| crystal | symmetry | method | energy of formation [eV/atom] |
|---|---|---|---|
| cubic Rh1 S1 Sb1 | P2_13 | PBEsol | -0.65 |